{"formula": "Sb2Si15As16S15", "sg": "P1, #1", "xc": "rev-vdW-DF2", "heat of formation [eV per atom]": -0.23}
{"formula": "LiTlBaMg(PO4)2(SO4)", "sg": "P-3", "xc": "G0W0@r2SCAN", "calculated electronic energy gap E_g in the G0W0 approximation [eV]": 4.81}
{"formula": "Ti3GeSi5", "sg": "C2, #5", "xc": "DFT (r2SCAN)", "ρ [g/cm^3]": 4.61, "decomposition energy (negative if stable) [meV/atom]": 67, "cohesive energy [eV per atom]": 5.06, "DOS(E_F) [per eV per atom]": 0.40}
{"formula": "Ga15V47TiBC16", "sg": "P1, #1", "xc": "DFT (r2SCAN)", "atomic volume [Å3/atom]": 11.9}
{"formula": "Zn2Pt2LaBa2NaC12", "sg": "P-3m1, #164", "xc": "r2SCAN+rVV10", "calculated bandgap [eV]": 0.00}
{"formula": "CaBaCsH3S", "sg": "P4/nmm, #129", "xc": "DFT (r2SCAN)", "ρ [g/cm^3]": 3.26, "decomposition energy (negative if stable) [meV/atom]": 183, "cohesive energy [eV per atom]": 2.99}
{"formula": "Ge34Sb5", "sg": "P-1", "case": "(001) surface", "xc": "BEEF-vdW, on RPBE's structures", "remark": "relaxed again to a volume 9% larger than its try's", "ΔE_ads of H* (DFT, BEEF-vdW) [eV]": -0.13, "adsorption energy ΔE_ads of OH calculated with the BEEF-vdW functional [eV]": -0.30, "BEEF-vdW adsorption energy of H relative to that of OH [eV]": 0.17}
{"formula": "Mo5Ga", "sg": "P-3m1", "xc": "DFT (r2SCAN)", "atomic volume [Å3/atom]": 15.4}
{"formula": "ErOF", "sg": "R-3m", "xc": "DFT (r2SCAN)", "atomic volume [Å3/atom]": 12.6}
{"formula": "In2C3N6", "sg": "P312, #149", "xc": "DFT (r2SCAN)", "heat of formation [eV per atom]": -0.02}
{"formula": "Mo2Mg4O9", "sg": "C2/c, #15", "xc": "r2SCAN+U", "OH adsorption free energy [eV]": 0.60, "oxygen evolution overpotential η [V]": 1.51, "ΔG(OH* → O*) [eV]": 0.37, "absolute deviation of ΔG_O − ΔG_OH from 1.6 eV [eV]": 1.23}
{"formula": "Bi5Pb15Tl7O", "sg": "R3m, #160", "case": "(10-11) facet", "xc": "r2SCAN+rVV10", "surface energy γ [J/m2]": 0.41}
{"formula": "MoTiN2", "sg": "P6_3/mmc, #194", "xc": "DFT (r2SCAN)", "bulk modulus K [GPa]": 322}
{"formula": "AuRb2", "sg": "P4_2/mnm, #136", "xc": "DFT (r2SCAN)", "magnetization M [μB/atom]": 0.22}
{"formula": "V4U4CuCs3O24", "sg": "P1, #1", "xc": "DFT (r2SCAN)", "decomposition energy (negative if stable) [meV/atom]": 19}
{"formula": "Pt2ReW", "sg": "Pmm2, #25", "case": "(001) facet", "xc": "DFT (r2SCAN)", "surface energy γ [J/m2]": 2.46}
{"formula": "Zn3Ca3Te2O12 garnet", "xc": "DD-r2SCANH with spin-orbit coupling", "DD-r²SCANH direct–fundamental gap difference E_g,dir − E_g [eV]": 0.00}
{"formula": "AlLiCs2As2", "sg": "Ibam, #72", "case": "(010) facet", "xc": "r2SCAN+rVV10", "semi-local DFT ionization potential (IP) [eV]": 1.50, "EA (semi-local DFT) [eV]": -0.16}
{"formula": "Al3Co9Ti4", "sg": "I4/mmm, #139", "xc": "DFT (r2SCAN)", "max. atomic moment [μB]": 2.27, "magnetization [T]": 0.58, "modulus of the electron spin polarization P(E_F) [%]": 73, "energy gain of the FM state over the most stable alternative spin configuration [meV per magnetic atom]": 20}
{"formula": "Fe6CoPd3", "sg": "C2/m", "xc": "DFT (r2SCAN)", "max. atomic moment [μB]": 3.12, "magnetization [T]": 1.82, "modulus of the electron spin polarization P(E_F) [%]": 59, "energy gain of the FM state over the most stable alternative spin configuration [meV per magnetic atom]": 29.4}
{"formula": "Ir2Os", "sg": "Cmcm, #63", "xc": "r2SCAN+rVV10", "bulk modulus K [GPa]": 408}
{"formula": "Nb2BS2", "sg": "R-3m", "case": "(0001) surface", "xc": "r2SCAN+rVV10", "surface energy γ [J/m2]": 0.22}
{"formula": "ordered Cd0.5Zn0.5O", "sg": "P3m1, #156", "case": "(10-10) facet", "xc": "DFT (r2SCAN)", "remark": "may be polar", "surface energy γ [J/m2]": 0.80}
{"formula": "OsSi", "sg": "Pm-3m, #221", "case": "(110) facet", "xc": "DFT (r2SCAN)", "surface energy γ [J/m2]": 1.89}
{"formula": "NbZrGe", "sg": "P4/nmm, #129", "case": "(112) facet", "xc": "DFT (r2SCAN)", "surface energy γ [J/m2]": 2.17}
{"formula": "wollastonite (CaSiO3)", "sg": "P-1", "xc": "DFT (r2SCAN)", "magnetization M [μB/atom]": 0.00}
{"formula": "WSnCs2N4", "sg": "I-4, #82", "case": "(213) facet", "xc": "r2SCAN+rVV10", "remark": "may be polar", "surface energy γ [J/m2]": 1.10}
{"formula": "ZnCuRbS2", "sg": "I-4m2, #119", "case": "P dopant on a S site", "xc": "the study of a defect (r2SCAN+rVV10, against HSE06's band edges, with one trapped carrier's self-interaction removed)", "energy of formation of the defect with the Fermi energy at the gap centre, in the growth limit that favours it [eV]": 1.47}
{"formula": "SnTh2O5", "sg": "P-3m1, #164", "xc": "DFT (r2SCAN)", "bulk modulus K [GPa]": 76}
{"formula": "CrBa2S4", "sg": "I4/mmm, #139", "xc": "DFT (r2SCAN)", "atomic volume [Å3/atom]": 24.9}
{"formula": "W2P", "sg": "P21/m", "case": "(10-1) surface", "xc": "DFT (r2SCAN)", "surface energy γ [J/m2]": 2.53}
{"formula": "Ca6Nb10C15", "sg": "Im-3m", "case": "(100) surface", "xc": "DFT (r2SCAN)", "surface energy γ [J/m2]": 0.93}